Relaxed structures from a DFT study of the reaction O-Ta(NMe2)4* → O-TaH(NMe2)3* + MeN=CH2 (β-hydride elimination; following O-H* + Ta(NMe2)5 → O-Ta(NMe2)4* + HNMe2; the grafted Ta is bonded to one O of the surface) on α-cristobalite SiO2(101) with 4.9 single silanols per nm²

They can include metastable forms, forms that only their symmetry keeps from distorting, and reference structures, such as a clean host or a free molecule. Many lattices were held, and may come from another functional. Learned potentials proposed many of the starting structures, and made any amorphous part.

A slab (8 C, 39 H, 4 N, 64 O, 32 Si and 1 Ta atoms), relaxed in r2SCAN+rVV10 with the first 40 atoms held:
148
Lattice="12.8567 0 0 -2.0524 12.6918 0 0 0 27.5" pbc="T T F"
H 7.08 2.814 6
H 3.353 5.987 6
H -0.375 9.16 6
H 8.755 12.333 6
H 1.73 0.184 6.474
H 10.859 3.357 6.474
H 7.132 6.53 6.474
H 3.405 9.703 6.474
O 5.86 1.102 7.332
O 2.133 4.275 7.332
O 11.262 7.448 7.332
O 7.535 10.621 7.332
Si 6.589 2.542 7.355
Si 2.862 5.715 7.355
Si -0.866 8.888 7.355
Si 8.264 12.061 7.355
Si 2.254 0.294 7.843
O 9.266 0.518 7.774
Si 11.383 3.467 7.843
O 5.539 3.691 7.774
Si 7.656 6.64 7.843
O 1.812 6.864 7.774
Si 3.929 9.813 7.843
O 10.942 10.037 7.774
O 0 2.816 7.898
O 9.129 5.989 7.898
O 5.402 9.162 7.898
O 1.675 12.335 7.898
Si 5.232 0.017 8.345
O 2.383 1.84 8.29
Si 1.505 3.19 8.345
O 11.512 5.013 8.29
Si 10.634 6.363 8.345
O 7.785 8.186 8.29
Si 6.907 9.536 8.345
O 4.058 11.358 8.29
O 7.806 2.577 8.414
O 4.078 5.75 8.414
O 0.351 8.923 8.414
O 9.48 12.096 8.414
Si 9.107 1.72 8.848
O 10.408 2.679 8.865
Si 5.374 4.887 8.852
O 6.679 5.843 8.87
Si 1.653 8.07 8.857
O 2.957 9.021 8.866
Si 10.779 11.24 8.853
O -0.773 12.194 8.866
O 5.29 0.647 9.83
O 1.523 3.843 9.816
O 10.624 6.988 9.839
O 6.932 10.171 9.821
O 8.928 1.135 10.34
O 5.145 4.275 10.332
O 1.468 7.547 10.379
O 10.578 10.681 10.357
O 0.018 2.207 11.223
Si 0.835 3.607 11.248
O 1.749 11.666 11.203
Si 4.606 0.381 11.261
O 9.147 5.393 11.321
Si 9.967 6.791 11.302
O 5.471 8.526 11.266
Si 6.259 9.947 11.265
O 3.576 1.593 11.562
O -0.152 4.835 11.586
O 8.988 8.028 11.648
O 5.234 11.159 11.553
Si 9.369 1.376 11.877
Si 5.624 4.479 11.865
Si 1.927 7.753 11.921
Si 11.057 10.916 11.887
O 7.092 3.855 12.09
O -0.333 10.291 12.124
O 10.836 0.762 12.172
O 9.497 2.946 12.229
O 5.743 6.049 12.202
O 3.398 7.142 12.182
O -1.673 12.489 12.243
O 5.708 0.343 12.444
Si 12.382 1.162 12.369
O 2.003 3.592 12.367
Si 8.616 4.293 12.393
O 11.145 6.783 12.414
Si 4.973 7.451 12.375
O 2.03 9.31 12.366
O 7.424 9.997 12.378
Si 1.201 10.701 12.388
Si 3.309 2.703 12.708
O 8.288 0.618 12.804
O 4.579 3.701 12.839
Si -0.381 5.933 12.758
Si 8.749 9.162 12.79
Si 5.031 12.215 12.771
O 0.874 6.954 12.856
O 10.016 10.164 12.865
O -0.231 1.859 13.829
O 1.314 11.492 13.813
O 8.704 4.876 13.903
O 5.395 7.965 13.854
H 3.101 0.969 14.089
H 0.692 1.859 14.126
O 2.925 1.923 14.096
H -0.487 4.231 14.205
O -0.641 5.184 14.178
H 9.553 5.219 14.206
O 4.932 11.434 14.159
O 8.528 8.521 14.263
H 4.908 8.665 14.328
H 2.159 11.737 14.256
H 7.646 8.141 14.384
H 2.652 7.967 14.919
H 6.624 1.187 14.953
H 8.036 11.695 14.958
H 8.85 0.258 15.062
H 5.018 1.856 15.247
H 2.11 9.633 15.178
C 2.642 8.797 15.639
C 7.386 12.25 15.649
C 5.786 1.191 15.654
N 3.208 12.531 15.868
N 4.002 9.171 16.015
H 4.633 7.163 16.123
Ta 4.609 11.056 16.109
H 10.081 0.133 16.329
H 3.332 0.504 16.398
N 6.539 11.344 16.412
H 2.069 8.463 16.515
H 6.137 1.635 16.6
C 4.683 8.084 16.714
H 8.046 9.931 16.833
C 2.089 12.572 16.802
H 5.738 8.321 16.867
H 1.679 11.571 16.966
C 7.332 10.578 17.362
H 4.221 7.896 17.692
H 4.429 0.298 17.779
H 6.692 9.961 17.995
H 7.909 11.251 18.013
N 4.351 11.074 18.124
H 2.881 9.569 18.274
H 5.681 12.68 18.428
C 3.405 10.294 18.897
C 4.955 12.08 18.981
H 6.25 0.065 19.405
H 2.646 10.936 19.371
H 3.912 9.748 19.709
H 5.475 11.61 19.831

A slab (8 C, 39 H, 4 N, 64 O, 32 Si and 1 Ta atoms), relaxed in r2SCAN+rVV10 with the first 40 atoms held:
148
Lattice="12.8567 0 0 -2.0524 12.6918 0 0 0 27.5" pbc="T T F"
H 7.08 2.814 6
H 3.353 5.987 6
H -0.375 9.16 6
H 8.755 12.333 6
H 1.73 0.184 6.474
H 10.859 3.357 6.474
H 7.132 6.53 6.474
H 3.405 9.703 6.474
O 5.86 1.102 7.332
O 2.133 4.275 7.332
O 11.262 7.448 7.332
O 7.535 10.621 7.332
Si 6.589 2.542 7.355
Si 2.862 5.715 7.355
Si -0.866 8.888 7.355
Si 8.264 12.061 7.355
Si 2.254 0.294 7.843
O 9.266 0.518 7.774
Si 11.383 3.467 7.843
O 5.539 3.691 7.774
Si 7.656 6.64 7.843
O 1.812 6.864 7.774
Si 3.929 9.813 7.843
O 10.942 10.037 7.774
O 0 2.816 7.898
O 9.129 5.989 7.898
O 5.402 9.162 7.898
O 1.675 12.335 7.898
Si 5.232 0.017 8.345
O 2.383 1.84 8.29
Si 1.505 3.19 8.345
O 11.512 5.013 8.29
Si 10.634 6.363 8.345
O 7.785 8.186 8.29
Si 6.907 9.536 8.345
O 4.058 11.358 8.29
O 7.806 2.577 8.414
O 4.078 5.75 8.414
O 0.351 8.923 8.414
O 9.48 12.096 8.414
Si 9.106 1.72 8.85
O 10.408 2.676 8.865
Si 5.375 4.889 8.852
O 6.679 5.844 8.869
Si 1.654 8.067 8.856
O 2.954 9.024 8.866
Si 10.778 11.24 8.851
O -0.772 12.192 8.867
O 5.305 0.654 9.827
O 1.522 3.831 9.823
O 10.643 6.987 9.835
O 6.903 10.173 9.825
O 8.923 1.138 10.344
O 5.143 4.287 10.333
O 1.481 7.513 10.367
O 10.564 10.682 10.352
Si 4.605 0.383 11.247
O 0.026 2.182 11.23
O 1.75 11.665 11.155
Si 0.838 3.587 11.257
O 9.155 5.379 11.295
Si 9.973 6.777 11.289
O 5.455 8.534 11.29
Si 6.25 9.949 11.283
O 3.569 1.59 11.546
O -0.154 4.81 11.6
O 8.986 8.012 11.611
O 5.241 11.163 11.62
Si 9.364 1.383 11.882
Si 5.63 4.49 11.864
Si 1.938 7.723 11.909
Si 11.047 10.899 11.88
O 7.097 3.857 12.073
O -0.334 10.282 12.092
O 10.827 0.754 12.172
O 9.506 2.952 12.229
O 5.752 6.056 12.217
O 3.404 7.122 12.201
O 2.038 9.293 12.303
Si 1.205 10.672 12.316
O -1.688 12.466 12.266
Si 12.373 1.146 12.376
O 2.003 3.567 12.381
Si 8.619 4.296 12.382
O 11.141 6.767 12.411
Si 4.975 7.456 12.407
O 7.435 9.979 12.378
O 5.685 0.344 12.452
Si 3.326 2.695 12.704
O 8.279 0.642 12.818
O 4.585 3.702 12.83
Si -0.382 5.921 12.761
O 0.87 6.946 12.844
Si 8.751 9.125 12.772
Si 5.02 12.248 12.814
O 10.029 10.117 12.856
O -0.246 1.845 13.836
O 1.375 11.452 13.754
O 8.695 4.899 13.883
O 5.408 7.97 13.878
H 3.117 0.933 14.036
H 0.675 1.856 14.135
O 2.992 1.894 14.094
H 2.29 11.559 14.057
H -0.51 4.232 14.219
O -0.634 5.188 14.189
H 9.536 5.251 14.194
O 8.546 8.449 14.229
O 4.876 11.519 14.228
H 7.65 8.115 14.38
H 4.975 8.68 14.401
H 7.392 12.139 14.444
H 8.744 11.062 14.854
H 2.93 7.926 15.126
H 2.379 9.605 15.084
C 7.965 11.715 15.263
H 5.619 1.207 15.651
C 2.877 8.861 15.705
H 8.463 12.538 15.794
C 4.804 0.688 16.145
N 4.206 9.301 16.094
H 4.953 7.323 16.193
N 7.113 10.966 16.186
Ta 5.154 11.136 16.183
H 7.291 0.231 16.322
H 1.133 10.956 16.286
H 3.911 1.253 16.426
N 2.859 12.136 16.387
H 2.239 8.651 16.578
H 8.548 9.522 16.7
C 4.876 8.219 16.82
C 1.706 11.509 17.033
H 5.888 8.509 17.112
C 7.942 10.301 17.18
H 1.052 12.257 17.493
H 8.63 11.021 17.646
H 4.327 7.943 17.731
H 2.043 10.803 17.789
H 7.33 9.855 17.963
N 5.112 11.141 18.204
H 6.623 12.606 18.306
H 3.616 9.714 18.59
C 5.894 12.117 18.951
C 4.222 10.452 19.114
H 7.3 0.207 19.381
H 3.548 11.153 19.632
H 6.421 11.631 19.786
H 4.794 9.929 19.896

A slab (6 C, 34 H, 3 N, 64 O, 32 Si and 1 Ta atoms), relaxed in r2SCAN+rVV10 with the first 40 atoms held:
140
Lattice="12.8567 0 0 -2.0524 12.6918 0 0 0 27.5" pbc="T T F"
H 7.08 2.814 6
H 3.353 5.987 6
H -0.375 9.16 6
H 8.755 12.333 6
H 1.73 0.184 6.474
H 10.859 3.357 6.474
H 7.132 6.53 6.474
H 3.405 9.703 6.474
O 5.86 1.102 7.332
O 2.133 4.275 7.332
O 11.262 7.448 7.332
O 7.535 10.621 7.332
Si 6.589 2.542 7.355
Si 2.862 5.715 7.355
Si -0.866 8.888 7.355
Si 8.264 12.061 7.355
Si 2.254 0.294 7.843
O 9.266 0.518 7.774
Si 11.383 3.467 7.843
O 5.539 3.691 7.774
Si 7.656 6.64 7.843
O 1.812 6.864 7.774
Si 3.929 9.813 7.843
O 10.942 10.037 7.774
O 0 2.816 7.898
O 9.129 5.989 7.898
O 5.402 9.162 7.898
O 1.675 12.335 7.898
Si 5.232 0.017 8.345
O 2.383 1.84 8.29
Si 1.505 3.19 8.345
O 11.512 5.013 8.29
Si 10.634 6.363 8.345
O 7.785 8.186 8.29
Si 6.907 9.536 8.345
O 4.058 11.358 8.29
O 7.806 2.577 8.414
O 4.078 5.75 8.414
O 0.351 8.923 8.414
O 9.48 12.096 8.414
Si 9.109 1.721 8.849
Si 10.775 11.237 8.85
O 10.408 2.68 8.865
Si 5.378 4.89 8.852
O 6.679 5.849 8.866
Si 1.652 8.067 8.86
O 2.956 9.019 8.865
O -0.775 12.188 8.868
O 5.243 0.659 9.826
O 1.538 3.831 9.824
O 10.663 7.008 9.823
O 6.914 10.165 9.831
O 8.946 1.144 10.348
O 5.198 4.287 10.34
O 10.515 10.658 10.333
O 1.472 7.513 10.371
O 0.109 2.141 11.233
O 9.191 5.348 11.223
O 1.779 11.651 11.23
Si 4.586 0.389 11.276
Si 0.878 3.567 11.266
Si 9.99 6.758 11.261
O 5.48 8.529 11.308
Si 6.269 9.943 11.291
O 3.561 1.587 11.64
O -0.154 4.765 11.602
O 8.973 7.962 11.607
O 5.266 11.161 11.627
Si 11.068 10.834 11.844
Si 9.437 1.372 11.874
Si 5.676 4.506 11.872
Si 1.936 7.707 11.916
O -0.322 10.185 11.944
O 10.899 0.752 12.149
O 7.151 3.902 12.138
O 9.555 2.941 12.242
O 5.787 6.075 12.219
O 3.407 7.09 12.165
O -1.645 12.395 12.239
O 5.764 0.44 12.388
Si 12.46 1.094 12.371
O 2.033 3.592 12.398
Si 8.695 4.301 12.361
O 11.146 6.754 12.393
Si 4.958 7.45 12.408
O 2.036 9.259 12.35
O 7.454 9.975 12.393
Si 1.178 10.637 12.36
Si -0.385 5.892 12.743
O 8.371 0.619 12.823
Si 3.354 2.731 12.77
O 4.635 3.721 12.83
O 0.882 6.889 12.843
Si 8.758 9.091 12.75
O 10.049 10.06 12.842
Si 5.054 12.305 12.751
O -0.14 1.765 13.837
O 8.924 4.976 13.833
O 1.196 11.399 13.768
O 5.19 8.03 13.908
H 9.842 4.962 14.143
H 0.775 1.715 14.156
O 3.001 2.086 14.221
O -0.741 5.165 14.162
H 6.114 8.166 14.164
O 8.399 8.372 14.173
O 4.846 11.619 14.203
H -0.355 4.294 14.313
H 8.737 7.477 14.304
H 3.571 1.394 14.589
H 1.79 11.192 14.557
H 6.56 3.301 15.091
H 8.631 2.118 15.15
H 2.268 8.932 15.524
H 3.929 9.481 15.512
H 8.729 0.485 15.804
N 6.806 1.386 15.926
H 5.135 2.651 15.932
Ta 4.126 12.198 15.878
H 4.74 0.534 15.956
C 8.265 1.466 15.953
C 6.222 2.71 15.954
N 2.505 10.97 16.045
C 2.98 9.584 16.05
H 6.284 10.185 16.295
H 0.494 10.434 16.385
H 0.898 12.131 16.719
C 1.263 11.106 16.79
H 8.621 1.865 16.915
H 6.527 3.255 16.86
H 3.114 9.202 17.072
C 6.179 10.532 17.328
N 5.143 11.541 17.43
H 7.154 10.934 17.643
H 1.403 10.854 17.851
H 5.956 9.658 17.955
H 6.229 0.155 18.754
C 4.953 12.074 18.76
H 5.878 12.528 19.146
H 4.641 11.291 19.466

A slab (6 C, 34 H, 3 N, 64 O, 32 Si and 1 Ta atoms), relaxed in r2SCAN+rVV10 with the first 40 atoms held:
140
Lattice="12.8567 0 0 -2.0524 12.6918 0 0 0 27.5" pbc="T T F"
H 7.08 2.814 6
H 3.353 5.987 6
H -0.375 9.16 6
H 8.755 12.333 6
H 1.73 0.184 6.474
H 10.859 3.357 6.474
H 7.132 6.53 6.474
H 3.405 9.703 6.474
O 5.86 1.102 7.332
O 2.133 4.275 7.332
O 11.262 7.448 7.332
O 7.535 10.621 7.332
Si 6.589 2.542 7.355
Si 2.862 5.715 7.355
Si -0.866 8.888 7.355
Si 8.264 12.061 7.355
Si 2.254 0.294 7.843
O 9.266 0.518 7.774
Si 11.383 3.467 7.843
O 5.539 3.691 7.774
Si 7.656 6.64 7.843
O 1.812 6.864 7.774
Si 3.929 9.813 7.843
O 10.942 10.037 7.774
O 0 2.816 7.898
O 9.129 5.989 7.898
O 5.402 9.162 7.898
O 1.675 12.335 7.898
Si 5.232 0.017 8.345
O 2.383 1.84 8.29
Si 1.505 3.19 8.345
O 11.512 5.013 8.29
Si 10.634 6.363 8.345
O 7.785 8.186 8.29
Si 6.907 9.536 8.345
O 4.058 11.358 8.29
O 7.806 2.577 8.414
O 4.078 5.75 8.414
O 0.351 8.923 8.414
O 9.48 12.096 8.414
Si 9.109 1.721 8.847
Si 10.775 11.237 8.849
O 10.408 2.68 8.865
Si 5.379 4.89 8.851
O 6.679 5.848 8.866
Si 1.652 8.067 8.861
O 2.956 9.02 8.864
O -0.775 12.189 8.867
O 5.242 0.659 9.826
O 1.537 3.829 9.826
O 10.661 7.01 9.822
O 6.91 10.167 9.83
O 8.944 1.142 10.344
O 5.2 4.284 10.339
O 10.522 10.657 10.334
O 1.477 7.516 10.373
O 0.101 2.152 11.245
O 9.182 5.36 11.224
O 1.771 11.661 11.236
Si 4.583 0.396 11.276
Si 0.875 3.574 11.269
Si 9.985 6.767 11.26
O 5.474 8.536 11.307
Si 6.263 9.95 11.29
O 3.56 1.598 11.635
O -0.152 4.779 11.599
O 8.971 7.973 11.604
O 5.262 11.17 11.627
Si 11.069 10.84 11.846
Si 9.436 1.378 11.867
Si 5.675 4.508 11.871
Si 1.937 7.715 11.919
O -0.322 10.191 11.961
O 10.894 0.752 12.145
O 7.15 3.904 12.144
O 9.559 2.949 12.225
O 5.786 6.079 12.209
O 3.406 7.098 12.177
O -1.646 12.402 12.234
O 2.039 9.268 12.349
O 5.759 0.447 12.389
Si 12.452 1.097 12.375
O 2.029 3.599 12.403
Si 8.694 4.305 12.359
O 11.141 6.762 12.392
Si 4.961 7.454 12.407
O 7.449 9.982 12.392
Si 1.18 10.645 12.37
Si -0.388 5.903 12.742
Si 8.754 9.101 12.749
Si 5.053 12.317 12.749
O 8.366 0.635 12.817
Si 3.352 2.737 12.77
O 4.632 3.727 12.831
O 0.878 6.902 12.844
O 10.045 10.069 12.841
O -0.16 1.757 13.848
O 8.928 4.97 13.834
O 1.205 11.405 13.779
O 5.21 8.028 13.907
H 9.85 4.964 14.136
H 0.753 1.71 14.17
O 3 2.086 14.218
O -0.748 5.177 14.16
H 6.138 8.158 14.153
O 8.392 8.382 14.171
O 4.859 11.642 14.207
H -0.352 4.312 14.323
H 8.754 7.501 14.32
H 3.56 1.38 14.575
H 1.806 11.202 14.566
H 8.541 2.234 15.082
H 6.437 3.345 15.127
H 3.923 9.477 15.392
H 2.26 8.941 15.502
H 8.734 0.604 15.729
N 6.778 1.429 15.927
C 8.236 1.565 15.896
Ta 4.143 12.227 15.885
H 4.74 0.536 15.998
H 5.07 2.64 16.018
C 6.154 2.734 15.996
C 3.011 9.578 15.991
N 2.543 10.967 16.036
H 6.024 10.02 16.331
H 0.544 10.415 16.418
H 8.608 1.982 16.843
C 1.322 11.077 16.82
H 0.954 12.103 16.793
H 6.481 3.276 16.896
H 3.2 9.176 16.996
C 6.08 10.467 17.328
N 5.217 11.633 17.426
H 7.129 10.743 17.507
H 1.495 10.794 17.869
H 5.803 9.694 18.058
H 6.747 0.523 18.698
C 5.319 12.318 18.698
H 6.358 12.62 18.9
H 4.992 11.674 19.526

A slab (6 C, 34 H, 3 N, 64 O, 32 Si and 1 Ta atoms), relaxed in r2SCAN+rVV10 with the first 40 atoms held:
140
Lattice="12.8567 0 0 -2.0524 12.6918 0 0 0 27.5" pbc="T T F"
H 7.08 2.814 6
H 3.353 5.987 6
H -0.375 9.16 6
H 8.755 12.333 6
H 1.73 0.184 6.474
H 10.859 3.357 6.474
H 7.132 6.53 6.474
H 3.405 9.703 6.474
O 5.86 1.102 7.332
O 2.133 4.275 7.332
O 11.262 7.448 7.332
O 7.535 10.621 7.332
Si 6.589 2.542 7.355
Si 2.862 5.715 7.355
Si -0.866 8.888 7.355
Si 8.264 12.061 7.355
Si 2.254 0.294 7.843
O 9.266 0.518 7.774
Si 11.383 3.467 7.843
O 5.539 3.691 7.774
Si 7.656 6.64 7.843
O 1.812 6.864 7.774
Si 3.929 9.813 7.843
O 10.942 10.037 7.774
O 0 2.816 7.898
O 9.129 5.989 7.898
O 5.402 9.162 7.898
O 1.675 12.335 7.898
Si 5.232 0.017 8.345
O 2.383 1.84 8.29
Si 1.505 3.19 8.345
O 11.512 5.013 8.29
Si 10.634 6.363 8.345
O 7.785 8.186 8.29
Si 6.907 9.536 8.345
O 4.058 11.358 8.29
O 7.806 2.577 8.414
O 4.078 5.75 8.414
O 0.351 8.923 8.414
O 9.48 12.096 8.414
Si 9.109 1.721 8.848
Si 10.774 11.237 8.85
O 10.408 2.68 8.865
Si 5.378 4.89 8.852
O 6.679 5.848 8.866
Si 1.652 8.067 8.86
O 2.956 9.02 8.865
O -0.775 12.188 8.868
O 5.244 0.659 9.826
O 1.538 3.832 9.824
O 10.662 7.008 9.823
O 6.912 10.167 9.83
O 8.946 1.143 10.347
O 5.197 4.284 10.339
O 10.515 10.658 10.333
O 1.476 7.514 10.372
O 0.106 2.144 11.233
O 9.187 5.352 11.227
O 1.775 11.654 11.229
Si 4.585 0.39 11.275
Si 0.876 3.57 11.266
Si 9.988 6.761 11.262
O 5.478 8.531 11.306
Si 6.265 9.945 11.29
O 3.56 1.589 11.636
O -0.154 4.77 11.6
O 8.973 7.966 11.607
O 5.263 11.163 11.628
Si 11.067 10.837 11.844
Si 9.435 1.373 11.872
Si 5.674 4.504 11.871
Si 1.936 7.711 11.918
O -0.324 10.187 11.947
O 10.898 0.753 12.148
O 7.149 3.9 12.138
O 9.555 2.943 12.237
O 5.784 6.074 12.212
O 3.407 7.097 12.175
O -1.647 12.398 12.237
O 5.76 0.44 12.39
Si 12.457 1.096 12.37
O 2.032 3.594 12.398
Si 8.692 4.301 12.362
O 11.145 6.756 12.394
Si 4.962 7.451 12.407
O 2.034 9.264 12.35
O 7.452 9.978 12.391
Si 1.176 10.641 12.361
Si -0.386 5.895 12.743
Si 8.755 9.095 12.75
O 8.368 0.623 12.822
Si 3.352 2.73 12.768
O 4.633 3.72 12.83
O 0.881 6.894 12.843
O 10.047 10.064 12.844
Si 5.052 12.306 12.754
O -0.142 1.768 13.836
O 8.92 4.97 13.836
O 1.198 11.407 13.767
O 5.211 8.028 13.906
H 9.838 4.957 14.146
H 0.773 1.719 14.154
O 2.996 2.08 14.216
O -0.741 5.167 14.161
H 6.139 8.158 14.152
O 8.39 8.377 14.171
O 4.849 11.625 14.207
H -0.356 4.295 14.311
H 8.745 7.491 14.316
H 3.548 1.365 14.569
H 1.785 11.185 14.561
H 8.515 2.176 15.119
H 6.397 3.29 15.137
H 3.901 9.447 15.389
H 2.24 8.903 15.467
H 8.693 0.552 15.787
C 8.199 1.517 15.937
Ta 4.11 12.181 15.887
H 4.706 0.49 15.989
N 6.742 1.382 15.955
H 5.032 2.589 16.035
C 6.116 2.686 16.011
C 2.98 9.539 15.975
N 2.507 10.925 16.027
H 5.986 9.969 16.335
H 0.508 10.363 16.39
C 1.279 11.029 16.8
H 0.906 12.053 16.768
H 8.561 1.942 16.884
H 6.441 3.237 16.906
H 3.156 9.127 16.978
C 6.04 10.415 17.333
N 5.17 11.575 17.433
H 7.088 10.697 17.509
H 1.443 10.747 17.85
H 5.77 9.64 18.063
H 6.679 0.449 18.717
C 5.255 12.247 18.714
H 6.29 12.552 18.929
H 4.923 11.593 19.532

A slab (6 C, 34 H, 3 N, 64 O, 32 Si and 1 Ta atoms), relaxed in r2SCAN+rVV10 with the first 40 atoms held:
140
Lattice="12.8567 0 0 -2.0524 12.6918 0 0 0 27.5" pbc="T T F"
H 7.08 2.814 6
H 3.353 5.987 6
H -0.375 9.16 6
H 8.755 12.333 6
H 1.73 0.184 6.474
H 10.859 3.357 6.474
H 7.132 6.53 6.474
H 3.405 9.703 6.474
O 5.86 1.102 7.332
O 2.133 4.275 7.332
O 11.262 7.448 7.332
O 7.535 10.621 7.332
Si 6.589 2.542 7.355
Si 2.862 5.715 7.355
Si -0.866 8.888 7.355
Si 8.264 12.061 7.355
Si 2.254 0.294 7.843
O 9.266 0.518 7.774
Si 11.383 3.467 7.843
O 5.539 3.691 7.774
Si 7.656 6.64 7.843
O 1.812 6.864 7.774
Si 3.929 9.813 7.843
O 10.942 10.037 7.774
O 0 2.816 7.898
O 9.129 5.989 7.898
O 5.402 9.162 7.898
O 1.675 12.335 7.898
Si 5.232 0.017 8.345
O 2.383 1.84 8.29
Si 1.505 3.19 8.345
O 11.512 5.013 8.29
Si 10.634 6.363 8.345
O 7.785 8.186 8.29
Si 6.907 9.536 8.345
O 4.058 11.358 8.29
O 7.806 2.577 8.414
O 4.078 5.75 8.414
O 0.351 8.923 8.414
O 9.48 12.096 8.414
Si 9.109 1.722 8.847
Si 10.775 11.237 8.85
O 10.409 2.679 8.866
Si 5.379 4.891 8.851
O 6.68 5.849 8.866
Si 1.652 8.067 8.86
O 2.956 9.019 8.866
O -0.775 12.188 8.869
O 5.243 0.654 9.829
O 1.54 3.828 9.826
O 10.668 7.008 9.822
O 6.911 10.166 9.832
O 8.941 1.144 10.345
O 5.2 4.287 10.34
O 10.514 10.658 10.333
O 1.472 7.512 10.37
O 0.121 2.132 11.239
O 9.201 5.341 11.217
O 1.786 11.645 11.243
Si 4.591 0.384 11.281
Si 0.885 3.56 11.27
Si 9.996 6.752 11.259
O 5.487 8.521 11.306
Si 6.273 9.936 11.294
O 3.567 1.582 11.646
O -0.149 4.755 11.608
O 8.976 7.952 11.607
O 5.268 11.149 11.647
Si 11.071 10.827 11.844
Si 9.441 1.369 11.867
Si 5.682 4.501 11.871
Si 1.939 7.701 11.914
O -0.319 10.178 11.936
O 10.902 0.742 12.128
O 7.158 3.896 12.132
O 9.564 2.936 12.24
O 5.792 6.069 12.224
O 3.411 7.083 12.157
O -1.642 12.386 12.246
O 5.771 0.436 12.391
Si 12.459 1.083 12.37
O 2.04 3.586 12.403
Si 8.702 4.296 12.356
O 11.152 6.748 12.392
Si 4.961 7.444 12.405
O 2.04 9.252 12.353
O 7.461 9.965 12.393
Si 1.179 10.628 12.365
Si -0.381 5.886 12.745
O 8.379 0.617 12.82
Si 3.361 2.726 12.777
O 4.644 3.714 12.831
O 0.888 6.882 12.843
Si 8.763 9.08 12.751
O 10.055 10.049 12.842
Si 5.061 12.304 12.76
O -0.165 1.752 13.842
O 8.927 4.974 13.827
O 1.175 11.377 13.779
O 5.188 8.027 13.905
H 9.846 4.963 14.137
H 0.745 1.7 14.173
O 3.01 2.086 14.228
O -0.74 5.163 14.166
H 6.111 8.165 14.161
O 8.407 8.358 14.172
O 4.861 11.647 14.226
H -0.359 4.29 14.315
H 8.733 7.458 14.293
H 3.592 1.414 14.617
H 1.788 11.201 14.56
H 8.524 2.27 15.072
H 6.417 3.382 15.092
H 3.941 9.527 15.477
H 2.287 8.965 15.552
H 8.706 0.633 15.702
H 4.709 0.574 15.947
N 6.753 1.466 15.899
C 8.211 1.594 15.878
Ta 4.118 12.264 15.882
H 5.05 2.684 15.991
C 6.134 2.774 15.963
C 3.012 9.625 16.049
N 2.523 11.006 16.051
H 6.067 10.114 16.413
H 0.526 10.441 16.423
H 8.582 1.999 16.831
C 1.291 11.123 16.817
H 0.911 12.142 16.758
H 6.465 3.317 16.861
H 3.182 9.248 17.068
C 6.063 10.569 17.408
N 5.154 11.701 17.459
H 7.092 10.887 17.629
H 1.455 10.868 17.875
H 5.786 9.791 18.133
H 6.545 0.564 18.7
C 5.151 12.384 18.736
H 8.214 0.036 19.001
H 4.8 11.725 19.542
